formula & system & theory & remark & on-site magnetic moment of N in the +2 charge state, integrated over the PAW sphere [μ_B] & on-site magnetic moment of N in the 0 charge state, integrated over the PAW sphere [μ_B] \\
\hline
low quartz (SiO$_2$) & N interstitial (N$_{\mathrm{i}}$) & r2SCAN & the spin is unsure; a lower state may be missing & 0.33 & 0.24 \\